Computed values

Q: What does r²SCAN with HSE06 band edges + a polaron self-interaction correction give for Be on Mg's site in MgAl2O4 spinel (Fd-3m)?
A: The ZPL of the conduction-band-to-defect transition (initial charge state +1) is 6.02 eV, the dFC (electron capture, initial charge state +1) is 1.75 eV, the mean phonon energy Eph for capture of an electron by the +1 charge state is 69 meV, the lower bound to the Huang-Rhys S factor for electron capture at a centre in charge state +1 is 25.3, the classical CC-diagram barrier to nonradiative electron trapping by a defect of charge +1 is 2.61 eV and the luminescence band width at room temperature for capture of an electron by the defect with charge +1 is 0.88 eV.

Q: What does r²SCAN with HSE06 band edges give for Ag on Zr's site in HfZrO4 (P21) (an ordered alloy)?
A: The zero-phonon line (ZPL) for hole capture at q = -3 is 2.94 eV, the lattice relaxation energy for hole capture by the -3 charge state is 0.88 eV, the average phonon energy for hole capture in charge state -3 is 56 meV, the Huang–Rhys factor S (lower bound, hole capture, q = -3) is 15.7, the classical activation barrier to radiationless hole capture at a centre of charge -3 is 1.20 eV and the emission FWHM at room temperature for hole capture in charge state -3 is 0.59 eV.

Q: What does HSE06 give for Fe on Al's site in Al2SbAs (P-4m2) (an ordered alloy) (remark: may be too deep; this method missed its lab check on levels)?
A: The ZPL of the conduction-band-to-defect transition (initial charge state 0) is 0.85 eV, the dFC (electron capture, initial charge state 0) is 0.12 eV, the mean phonon energy Eph for capture of an electron by the 0 charge state is 38 meV, the lower bound to the Huang-Rhys S factor for electron capture at a centre in charge state 0 is 3.1, the classical CC-diagram barrier to nonradiative electron trapping by a defect of charge 0 is 1.14 eV and the luminescence band maximum for radiative capture of an electron by the defect with charge 0 is 0.74 eV.

Q: What does DD-RSH-CAM give for B on the S site (B_S) in cubic SZn?
A: The zero-phonon line (ZPL) for hole capture at q = -1 is 2.30 eV, the lattice relaxation energy for hole capture by the -1 charge state is 0.58 eV, the average phonon energy for hole capture in charge state -1 is 30 meV, the Huang–Rhys factor S (lower bound, hole capture, q = -1) is 19.6, the classical activation barrier to radiationless hole capture at a centre of charge -1 is 1.27 eV and the luminescence peak if a centre of charge -1 captures a hole radiatively is 1.72 eV.

Task: estimate the DD-RSH-CAM result for K on the Ge site (K_Ge) in tetragonal GeO2 (remark: a charge may not be stable).
Answer: zero-phonon line (ZPL) for hole capture at q = -2 2.73 eV, lattice relaxation energy for hole capture by the -2 charge state 1.46 eV, average phonon energy for hole capture in charge state -2 59 meV, Huang–Rhys factor S (lower bound, hole capture, q = -2) 24.7, classical activation barrier to radiationless hole capture at a centre of charge -2 0.28 eV and luminescence peak if a centre of charge -2 captures a hole radiatively 1.27 eV

Task: estimate the HSE06 result for Cu on the Al site (Cu_Al) in AlInP2 (P-4m2) (remark: this method missed its lab check on levels).
Answer: ZPL of the conduction-band-to-defect transition (initial charge state -1) 1.22 eV, dFC (electron capture, initial charge state -1) 0.15 eV, mean phonon energy Eph for capture of an electron by the -1 charge state 30 meV, lower bound to the Huang-Rhys S factor for electron capture at a centre in charge state -1 5.0, classical CC-diagram barrier to nonradiative electron trapping by a defect of charge -1 1.88 eV and luminescence band maximum for radiative capture of an electron by the defect with charge -1 1.07 eV

Q: What does DD-RSH-CAM give for interstitial Fe in ZrO2 (Pca21) (remark: a lower state may be missing; this method missed its lab check on levels)?
A: The zero-phonon line (ZPL) for hole capture at q = +2 is 3.26 eV, the lattice relaxation energy for hole capture by the +2 charge state is 1.37 eV, the average phonon energy for hole capture in charge state +2 is 65 meV, the classical activation barrier to radiationless hole capture at a centre of charge +2 is 0.65 eV, the luminescence peak if a centre of charge +2 captures a hole radiatively is 1.89 eV and the emission FWHM at room temperature for hole capture in charge state +2 is 0.76 eV.

Task: estimate the HSE06 result for Cr at an interstitial site (Cr_i) in orthorhombic Bi2O9SrTa2 (Cmc21) (remark: a lower state may be missing; this method missed its lab check on levels).
Answer: zero-phonon line (ZPL) for hole capture at q = +3 1.88 eV, lattice relaxation energy for hole capture by the +3 charge state 1.36 eV, average phonon energy for hole capture in charge state +3 60 meV and classical activation barrier to radiationless hole capture at a centre of charge +3 0.05 eV